{"formula": "4H-silicon carbide", "sg": "P63mc, no. 186", "case": "Tc_Si, 4H polytype, -1 charge state, Si site with 4 C neighbors at 1.89–1.90 Å", "xc": "r2SCAN", "remark": "such values missed their lab check", "initial-state C 1s ΔBE referenced to the defect-free host (1 atom, distance to defect center 2.0 Å, algebraic minimum over 2 nonequivalent sites at that distance) [eV]": -0.76, "initial-state ΔEB(C 1s) w.r.t. perfect crystal (avg. of 3 atoms at r = 2.0 Å from defect center, higher-valued of 2 site types at this r) [eV]": -0.58}